According to r2SCAN, Al₂Si₂O₇ (space group P1̄, triclinic) (NM calculation) has a formation energy from the elements of -3.12 eV atom⁻¹. In experiments on Al2Si2O7 (metakaolinite), the formation enthalpy is -3341 kJ/mol (298 K).
At the r2SCAN level, La₈Ni₂Sb₅ (space group P1, triclinic) (NM calculation) shows a formation energy from the elements of -1.06 eV atom⁻¹.
At the r²SCAN+U level, ZnMn₄Fe₂O₇ (space group C2/m, monoclinic) shows a formation energy from the elements of -1.75 eV atom⁻¹.
According to r²SCAN+rVV10, K₂TlVSe₄ (space group I4̄2m, tetragonal) has a formation energy from the elements of -1.03 eV atom⁻¹.
At the PBE level, CaCo₂ (space group Fd3̄m, cubic) shows a formation energy from the elements of 0.11 eV atom⁻¹.
At the r2SCAN level, GdPdAs (space group Pnma, orthorhombic) shows a formation energy from the elements of -1.26 eV atom⁻¹.
At the r²SCAN+rVV10 level, YBiSe₃ (space group P2₁/m, monoclinic) shows a formation energy from the elements of -1.28 eV atom⁻¹.
At the r²SCAN+rVV10 level, KAuI₃ (space group I4/mmm, tetragonal) shows a formation energy from the elements of -0.69 eV atom⁻¹.
According to r²SCAN+rVV10, Cs₃Zr₂Br₉ (space group R3m, rhombohedral) has a formation energy from the elements of -1.86 eV atom⁻¹.
At the r2SCAN level, ScTi₃Mn₂Fe₆ (space group P3m1, trigonal) shows a formation energy from the elements of -0.16 eV atom⁻¹.
According to vdW-DF3-opt2, AgAuBr₂Cl₂ (space group C2/c, monoclinic) has a formation energy from the elements of -0.37 eV atom⁻¹.
According to r²SCAN+rVV10, Rh₂MnAl (space group Fm3̄m, cubic) has a formation energy from the elements of -0.84 eV atom⁻¹.
According to r²SCAN+rVV10, Eu₈Bi₄H₂O (space group I4/mmm, tetragonal) has a formation energy from the elements of -1.33 eV atom⁻¹.
According to r2SCAN, TmAl₂ (space group Fd3̄m, cubic) has a formation energy from the elements of -0.57 eV atom⁻¹.
According to PBE, PtIrF₈ (space group P2₁, monoclinic) has a formation energy from the elements of -1.32 eV atom⁻¹.
According to r2SCAN, MoSiO₄ (space group C2/m, monoclinic) has a formation energy from the elements of -2.32 eV atom⁻¹.
According to PBE, TbOCl (space group P4/nmm, tetragonal) has a formation energy from the elements of -3.09 eV atom⁻¹. Measurements on TbOCl (P4/nmm) find a formation enthalpy of -985 kJ/mol, or -3.4 eV/atom (298 K).
At the r2SCAN level, TaP (space group P6̄m2, hexagonal) shows a formation energy from the elements of -1.02 eV atom⁻¹.
According to r²SCAN+U, Cs2MnPdCl6 (space group P4/mmm) has a formation energy from the elements of -1.63 eV atom⁻¹.
According to r2SCAN, AgAsH₄S₄ (space group C2, monoclinic) has a formation energy from the elements of -0.11 eV atom⁻¹.
At the r2SCAN level, TiMnB (space group Pnma, orthorhombic) shows a formation energy from the elements of -0.57 eV atom⁻¹.
According to r2SCAN, PdCdH (space group P4/mmm, tetragonal) has a formation energy from the elements of -0.17 eV atom⁻¹.
According to rev-vdW-DF2, Cu3OCl4 (space group P2/c) has a formation energy from the elements of -0.61 eV atom⁻¹.
At the r2SCAN level, NbMnCo₂ (space group Fm3̄m, cubic) shows a formation energy from the elements of -0.23 eV atom⁻¹.
At the r2SCAN level, MnAl₅(PO₄)₆ (space group F222, orthorhombic) shows a formation energy from the elements of -2.72 eV atom⁻¹.
At the HSE06 level, Li₂AgCuF₆ (space group R3̄, rhombohedral) shows a formation energy from the elements of -2.09 eV atom⁻¹.
According to r2SCAN, Ca3Ir2Zn2Si4 (space group Immm) has a formation energy from the elements of -0.71 eV atom⁻¹.
At the r²SCAN+U level, BaFe2O4 (space group P21) shows a formation energy from the elements of -2.10 eV atom⁻¹.
At the BEEF-vdW level, rock-salt LaP (space group Fm-3m) shows a formation energy from the elements of -1.61 eV atom⁻¹. As measured, it has a formation enthalpy of -72.2 kcal/mol (NaCl type).
At the r2SCAN level, B2 LaIn shows a formation energy from the elements of -0.64 eV atom⁻¹.
According to r2SCAN, Rb₃Sb₂Br₉ (space group P3̄m1, trigonal) has a formation energy from the elements of -1.29 eV atom⁻¹.
According to r²SCAN+rVV10, SrCuAs (space group P6₃/mmc, hexagonal) has a formation energy from the elements of -0.95 eV atom⁻¹.